Task: estimate the DD-RSH-CAM result for interstitial Pd (Pd_i) in MgO.
Answer: distance from the Pd atom to its nearest neighbour, O (charge +3) 1.89 Å, distance from the Pd atom to its nearest neighbour, O (charge +2) 1.89 Å, distance from the Pd atom to its nearest neighbour, O (charge +1) 1.94 Å, distance from the Pd atom to its nearest neighbour, O (charge 0) 1.96 Å and distance from the Pd atom to its nearest neighbour, O (charge -1) 2.22 Å

Q: What does HSE06 give for Pd on the Ga site (PdGa) in α-Ga2O3 (#167) (remark: this charge state isn't settled)?
A: The distance from the Pd atom to its nearest neighbour, O (charge +2) is 1.92 Å, the displacement of the Pd atom from the lattice site (charge +2) is 0.18 Å, the distance from the Pd atom to its nearest neighbour, O (charge +1) is 1.97 Å, the displacement of the Pd atom from the lattice site (charge +1) is 0.16 Å, the distance from the Pd atom to its nearest neighbour, O (charge 0) is 1.99 Å and the displacement of the Pd atom from the lattice site (charge 0) is 0.09 Å.

Q: What does HSE06 give for Pd on Y's site in cubic Y2O3 (Ia-3) (on the 8a site with 6 O neighbours at a mean 2.28 Å)?
A: The distance from the Pd atom to its nearest neighbour, O (charge +1) is 2.07 Å, the displacement of the Pd atom from the lattice site (charge +1) is 0.00 Å, the distance from the Pd atom to its nearest neighbour, O (charge 0) is 2.11 Å, the displacement of the Pd atom from the lattice site (charge 0) is 0.00 Å, the distance from the Pd atom to its nearest neighbour, O (charge -2) is 2.39 Å and the displacement of the Pd atom from the lattice site (charge -2) is 0.00 Å.